r²SCAN predicts that Fe2Co3Ga (P-3m1, No. 164) has a redness minus yellowness (a* − b*) of -7.1.
r2SCAN+rVV10 gives LaInO (P4/nmm, No. 129) a bulk modulus K of 60 GPa.
r²SCAN gives the (114) surface of Mn3Co4Si (I4/mmm, No. 139) a specific surface energy of 2.4 J/m2.
r²SCAN gives the (20-1) surface of Y6CN2 (C2/m) a specific surface energy of 1.1 J/m2.
r²SCAN gives the (112) surface of tetragonal barium tungsten oxide a specific surface energy of 0.5 J/m2.
r²SCAN predicts that the (110) surface of Sc8RuAg2 (C2/m) has a specific surface energy of 1.2 J/m2.
Boltzmann equation in PET-OMat, on a structure that the potential relaxed and DFT didn't gives Dy2MnPdO6 (P21/c, No. 14) (temperature: 300) (remark: without scattering by spins) an average lattice thermal conductivity at room temperature from the Boltzmann transport equation with a machine-learned potential of 2.28 W/mK, a κph at room temperature along the most thermally conductive direction, from the BTE using a machine learning potential (MLP) of 2.57 W/mK, a lattice thermal conductivity along the least conductive direction at room temperature (BTE, machine-learned potential) of 1.90 W/mK, a κph anisotropy ratio (max/min, 300 K, MLFF + BTE) of 1.35, a mean phonon thermal conductivity κph at room temperature for isotopically pure material (Boltzmann transport, machine-learned force field) of 2.28 W/mK and a lattice contribution to the a-axis thermal conductivity at room temperature (MLFF + BTE) of 2.33 W/mK.
phonons alone in r2SCAN, at 300 K gives TiNbB4 (Immm, No. 71) (spin-orbit: if heavy) a resistivity due to electron-phonon scattering at room temperature of 5.96 uOhm cm and a r2SCAN electron mean free path at room temperature, including any spin-orbit correction of 16.2 nm.